{"formula": "Sn2AuPdLa", "sg": "P21/m, #11", "xc": "DFT (r2SCAN)", "electronic density of states near the Fermi level (within about 0.2 eV) [states/eV per atom]": 0.403}